Computed values

Formula	Symmetry	System	Functional	Remark	Result
Re (rhenium)	#194	under (0001)[1-100] shear, all other stress components relaxed	PBEsol	in r2SCAN the structure is unstable, or nearly so, even before it's strained	shear stress (true) at 1.4% applied shear strain 2.46 GPa; shear stress (true) at 3.5% applied shear strain 6.07 GPa; shear stress (true) at 5.2% applied shear strain 8.93 GPa; shear stress (true) at 6.1% applied shear strain 10.2 GPa; shear stress (true) at 7% applied shear strain 11.0 GPa; shear stress (true) at 8.3% applied shear strain 11.7 GPa
RhAl (rhodium aluminide)	#221	under (110)[1-11] shear, all other stress components relaxed	r²SCAN	-	shear stress (true) at 1.4% applied shear strain 1.64 GPa; shear stress (true) at 3.5% applied shear strain 3.67 GPa; shear stress (true) at 7% applied shear strain 5.64 GPa; shear stress (true) at 10.5% applied shear strain 7.75 GPa; shear stress (true) at 14% applied shear strain 9.75 GPa; shear stress (true) at 17.5% applied shear strain 11.5 GPa